Computed values

According to r2SCAN+rVV10, ReSnTe4 (C2/m, monoclinic) has a net spin moment of 0.25 μB/atom.